The reaction O-H* + RuCpEt(CO)2 → O-RuEt(CO)2* + CpH (RuCpEt(CO)2 = dicarbonyl(cyclopentadienyl)(ethyl)ruthenium) at a full inhibitor layer of (dimethylamino)trimethylsilane (bound by SiMe3(NMe2) + H* → SiC3H9* + C2H7N; 2.8 per nm²) on a-SiO₂ with an OH site density of 4.1 sites/nm² (1.45 nm² surface unit cell) was studied in optB88-vdW//r²SCAN+rVV10 (remark: not checked against measurements; a higher saddle may lie on the way; an unconfirmed saddle; one patch of a glass that a learned potential made; the slab has a lower form), where its transition-state energy (relative to the separated reactants) equals 2.43 eV, its activation barrier (from the adsorbed state) equals 3.26 eV and its shift of the transition-state energy by the inhibitor (inhibited less uninhibited surface, each at its best site) equals 2.30 eV.